- vacuum-separated Hf0.5Zr0.5O2 (011) slab containing 12 cation planes and constructed from the non-centrosymmetric orthorhombic structure (space group Pca2_1), polar axis c, Hf and Zr in alternate planes, with 3 H2O taken up on each face and 1 × (H⁺ taken off on the positive face and H⁺ added on the negative face) per 37 Å² cell: r2SCAN+rVV10 (remark: not checked against measurements) average bond length d_avg in cation layer 1 counted from the face on the positive side of the polarization 2.113 Å, average bond length d_avg in cation layer 2 counted from the face on the positive side of the polarization 2.151 Å, average bond length d_avg in cation layer 3 counted from the face on the positive side of the polarization 2.139 Å, average bond length d_avg in cation layer 4 counted from the face on the positive side of the polarization 2.140 Å, average bond length d_avg in cation layer 5 counted from the face on the positive side of the polarization 2.140 Å, average bond length d_avg in cation layer 6 counted from the face on the positive side of the polarization 2.139 Å
- m-HfO2 (-101) slab in vacuum (P21/c, 8 cation layers), in-plane lattice relaxed, with areas as cut, bare: r2SCAN+rVV10 (remark: not checked against measurements) mean bond length in cation plane 1 from each surface, averaged over both sides 2.064 Å, mean bond length in cation plane 2 from each surface, averaged over both sides 2.121 Å, mean bond length in cation plane 3 from each surface, averaged over both sides 2.128 Å, mean bond length in cation plane 4 from each surface, averaged over both sides 2.123 Å
- m-ZrO2 (010) slab in vacuum (P21/c, 6 cation layers), with 2 × (O added as a peroxide) on each face per 27 Å² cell: r2SCAN+rVV10 (remark: not checked against measurements) mean bond length in cation plane 1 from each surface, averaged over both sides 2.185 Å, mean bond length in cation plane 2 from each surface, averaged over both sides 2.153 Å, mean bond length in cation plane 3 from each surface, averaged over both sides 2.138 Å